Calculated properties

At the GFN1-xTB (tight binding) level, an Al substitutional on C (Al(C)) (site 1 of 3) in monoclinic GeSi12C3 [Cm, #8] (1 out of 6) shows a D(E) averaged from about 0.4 eV below to about 0.4 eV above E_F of 0.176 states/eV per atom. According to PET-OMat-S (machine-learned potential), tetragonal Pd4As [P-42_1c, #114] has a formation energy of -0.29 eV per atom. According to N12, the (11-20) surface of Ti4InGeC2 [P-6m2] (4.6 Å film) has a D(E) averaged from about 0.2 eV below to about 0.2 eV above E_F of 0.692 states/eV per atom. According to DFT (LDA), the orthorhombic SnGe2Se2Te(110) surface [Cmc2_1, #36] (11.4 Å slab) (remark: doubtful: it includes the strain energy of another functional's geometry) has a specific surface energy of 0.23 J m-2. According to DFT (PBEsol), a Ge substitutional on Bi (Ge(Bi)) (site 3 of 3) in monoclinic BiTeO4 [C2, #5] (1 out of 4) has an a-axis lattice constant of 12.37 Å, a b-axis length of 5.765 Å, a cell parameter along the c axis of 10.21 Å, a ⟨d⟩ from the doped site to its 5 NNs of 1.884 Å and an atomic volume change ΔΩ/Ω_0 of -0.795 %. According to DFT (PBEsol), a film, in (100) orientation, of Ba2Ag (thickness: approx. 12 Å) has a D(E) averaged from about 0.2 eV below to about 0.2 eV above E_F of 0.966 states/eV per atom. According to SG4, a Ga substitutional on Al (Ga(Al)) in tetragonal Hf4NiAl [I422, #97] (1 out of 4) has a substitutional energy of -0.62 eV. According to DFT (PBEsol), monoclinic CuIrCl6 [C2/m, #12] has a D(E) averaged from about 0.4 eV below to about 0.4 eV above E_F of 0.831 states/eV per atom and a largest local spin magnetic moment μ_spin of 0.000 μ_B.